Computed values

DFT-LDA run on TaNb2CN2(010) surface (Immm, No. 71), 4.4 Å film finished: ⟨dNN⟩ = 2.141 Å, slab thickness d between the centres of the outermost atoms = 2.526 Å, minimum atomic pair distance r_min = 2.065 Å
DFT (PBEsol) run on WMo2Si6(001) surface (C222, No. 21), 19.7 Å film finished: ⟨dNN⟩ = 2.521 Å, slab thickness d between the centres of the outermost atoms = 17.63 Å, minimum atomic pair distance r_min = 2.431 Å
DFT (PBE) run on cubic barium chloride(111) surface, 4.3 Å film finished: ⟨dNN⟩ = 3.218 Å, slab thickness d between the centres of the outermost atoms = 2.239 Å, minimum atomic pair distance r_min = 3.218 Å
DFT (PBEsol) run on Ta3CN2 (Amm2), (010) surface, 13.7 Å film finished: ⟨dNN⟩ = 2.058 Å, slab thickness d between the centres of the outermost atoms = 12.78 Å, minimum atomic pair distance r_min = 1.976 Å
DFT (PBEsol) run on CdHgS2(11-20) surface (P3m1, No. 156), 8.3 Å film finished: ⟨dNN⟩ = 2.476 Å, slab thickness d between the centres of the outermost atoms = 6.574 Å, minimum atomic pair distance r_min = 2.438 Å
DFT (PBE) run on ScTlS2(11-20) surface (P6_3/mmc, No. 194), 5.7 Å film finished: ⟨dNN⟩ = 2.608 Å, slab thickness d between the centres of the outermost atoms = 5.324 Å, minimum atomic pair distance r_min = 2.448 Å
DFT (PBEsol) run on Si2CGe(010) surface (Cm, No. 8), 3.5 Å film finished: ⟨dNN⟩ = 1.938 Å, slab thickness d between the centres of the outermost atoms = 3.529 Å, minimum atomic pair distance r_min = 1.801 Å
DFT (PBEsol) run on AgCuSnSe3 (Cm), (010) surface, 4.1 Å film finished: ⟨dNN⟩ = 2.398 Å, slab thickness d between the centres of the outermost atoms = 3.132 Å, minimum atomic pair distance r_min = 2.318 Å
r2SCAN meta-GGA run on CaCd2P2 (P-3m1), (11-20) surface, 6.5 Å film finished: ⟨dNN⟩ = 2.659 Å, slab thickness d between the centres of the outermost atoms = 4.583 Å, minimum atomic pair distance r_min = 2.592 Å
PBE+D3(BJ) run on PbSn3O4 (Pmm2, No. 25), 2D form, 2 layers finished: ⟨dNN⟩ = 2.227 Å, out-of-plane distance between the outermost atoms = 7.335 Å, avg. interlayer spacing = 4.908 Å
PBE+D3(BJ) run on NbWTe4 (Cm, No. 8), 2D form, 1 layer finished: ⟨dNN⟩ = 2.743 Å, out-of-plane distance between the outermost atoms = 3.861 Å, lattice constant a = 3.548 Å, lattice parameter b = 6.151 Å
r2SCAN meta-GGA run on InAlN2(010) surface (Cm, No. 8), 8.3 Å film finished: ⟨dNN⟩ = 1.916 Å, slab thickness d between the centres of the outermost atoms = 6.950 Å, minimum atomic pair distance r_min = 1.797 Å
PBE+D3(BJ) run on MnBi2Te4 (R-3m, No. 166), 2D form, 2 layers finished: ⟨dNN⟩ = 2.971 Å, out-of-plane distance between the outermost atoms = 24.31 Å, avg. interlayer spacing = 13.49 Å
DFT (PBEsol) run on MgBi, (11-20) surface slab, about 9 Å thick, with Zn for the outermost Mg finished: ⟨dNN⟩ = 2.941 Å, out-of-plane distance between the outermost atoms = 6.807 Å, substituent–host nearest-neighbor distance in the film = 2.888 Å
DFT (PBEsol) run on CoAg(11-20) surface (P-6m2, No. 187), 6.7 Å film finished: ⟨dNN⟩ = 2.441 Å, slab thickness d between the centres of the outermost atoms = 5.712 Å, minimum atomic pair distance r_min = 2.204 Å
DFT (PBE) run on TaMn(100) surface (Cmmm, No. 65), 6.4 Å film finished: ⟨dNN⟩ = 2.556 Å, slab thickness d between the centres of the outermost atoms = 4.984 Å, minimum atomic pair distance r_min = 2.477 Å
DFT (PBEsol) run on cuprite copper(I) oxide(111) surface, 9.8 Å film finished: ⟨dNN⟩ = 1.829 Å, slab thickness d between the centres of the outermost atoms = 8.701 Å, minimum atomic pair distance r_min = 1.806 Å
DFT (PBE) run on MgCdZnO3(11-20) surface (P3m1, No. 156), 8.4 Å film finished: ⟨dNN⟩ = 1.981 Å, slab thickness d between the centres of the outermost atoms = 7.276 Å, minimum atomic pair distance r_min = 1.863 Å
DFT (PBEsol) run on MgHgZn2S4 (P3m1), (11-20) surface, 7.8 Å film finished: ⟨dNN⟩ = 2.330 Å, slab thickness d between the centres of the outermost atoms = 6.740 Å, minimum atomic pair distance r_min = 2.235 Å
r2SCAN meta-GGA run on Pb2SnSe3(11-20) surface (P-3m1, No. 164), 4.3 Å film finished: ⟨dNN⟩ = 2.787 Å, slab thickness d between the centres of the outermost atoms = 2.111 Å, minimum atomic pair distance r_min = 2.733 Å
DFT (PBEsol) run on orthorhombic PtSi (Pnma), (001) surface, 8.9 Å film finished: ⟨dNN⟩ = 2.399 Å, slab thickness d between the centres of the outermost atoms = 7.850 Å, minimum atomic pair distance r_min = 2.373 Å
DFT (PBE) run on wurtzite zinc oxide(10-10) surface, 8.5 Å film finished: ⟨dNN⟩ = 1.929 Å, slab thickness d between the centres of the outermost atoms = 6.646 Å, minimum atomic pair distance r_min = 1.871 Å
PBE+D3(BJ) run on rhombohedral antimony triselenide, 2D form, 1 layer finished: ⟨dNN⟩ = 2.828 Å, out-of-plane distance between the outermost atoms = 6.895 Å, lattice constant a = 3.997 Å
DFT (PBEsol) run on TaW2(001) surface (Fmmm, No. 69), 6.7 Å film finished: ⟨dNN⟩ = 2.741 Å, slab thickness d between the centres of the outermost atoms = 4.463 Å, minimum atomic pair distance r_min = 2.741 Å
DFT (PBEsol) run on TaNbC2 (P-6m2), (11-20) surface, 5.5 Å film finished: ⟨dNN⟩ = 2.074 Å, slab thickness d between the centres of the outermost atoms = 4.122 Å, minimum atomic pair distance r_min = 2.029 Å
DFT (PBEsol) run on InAlAsSb (R3m), (11-20) surface, 5.8 Å film (remark: doubtful: the cell's symmetry or starting geometry may have kept it from a lower structure) finished: ⟨dNN⟩ = 2.660 Å, slab thickness d between the centres of the outermost atoms = 4.799 Å, minimum atomic pair distance r_min = 2.475 Å
DFT (PBE) run on Heusler Ni2MnSn (Fm-3m), (110) surface, 8.6 Å film finished: ⟨dNN⟩ = 2.542 Å, slab thickness d between the centres of the outermost atoms = 7.044 Å, minimum atomic pair distance r_min = 2.490 Å
DFT (PBEsol) run on SiGe2N4(010) surface (P2_1/m, No. 11), 4.5 Å film finished: ⟨dNN⟩ = 1.733 Å, slab thickness d between the centres of the outermost atoms = 3.743 Å, minimum atomic pair distance r_min = 1.624 Å
DFT (PBE) run on CaGa2 (P63/mmc), (10-10) surface, 15.7 Å film finished: ⟨dNN⟩ = 2.832 Å, slab thickness d between the centres of the outermost atoms = 14.65 Å, minimum atomic pair distance r_min = 2.663 Å
PBE+D3(BJ) run on BiInSe2Te (R3m, No. 160), 2D form, 2 layers finished: ⟨dNN⟩ = 2.876 Å, out-of-plane distance between the outermost atoms = 16.28 Å, avg. interlayer spacing = 9.508 Å
r2SCAN meta-GGA run on GaAlNP(11-20) surface (P3m1, No. 156), 5.2 Å film finished: ⟨dNN⟩ = 1.981 Å, slab thickness d between the centres of the outermost atoms = 4.316 Å, minimum atomic pair distance r_min = 1.796 Å
PBE+D3(BJ) run on LiBiCl4 (C2/m, No. 12), 2D form, 2 layers finished: ⟨dNN⟩ = 2.631 Å, out-of-plane distance between the outermost atoms = 9.052 Å, avg. interlayer spacing = 5.926 Å